First-principles data

r2SCAN shifted to the HSE06 gap run on Ca3Th2PuN6 (space group C2/m, monoclinic) finished: n (λ = 589 nm, E nearly ⊥ ab) = 2.74, refractive index at 589 nm for light polarized at 3° to b = 3.08, refractive index n at 10° from [100] (λ = 589 nm) = 3.41
r2SCAN run on Ta3VW2 (space group P4/mmm, tetragonal) finished: size of the spin moment per vanadium atom with spin-orbit interaction included = 1.54 μB
r2SCAN run on SrMgGe (space group P4/nmm, tetragonal) finished: λ at the reflectance dip = 390 nm, reflectivity at the dip = 45 %
r2SCAN+rVV10 run on LaSn2Bi2 (space group Cmcm, orthorhombic) finished: theoretical E_g = 0.00 eV